With r²SCAN, we obtain for CaMoO4 (I41/a) (at 16 GPa) an electron effective mass of 3.48 m_e.
Calculations on TaTl₂KSe₄ (I-42m, #121) with rVV10 yield an electron effective mass of 1.06 m_e.
With r²SCAN+rVV10, we obtain for ZrW₂S₅Te (Cm, #8) (remark: doubtful) an electron effective mass of 2.36 m_e.
With HLE16, we obtain for In₂Sr₃O₆ (I4/mmm, #139) (-1.5% biaxial strain in the (001) plane) an electron effective mass of 0.40 m_e.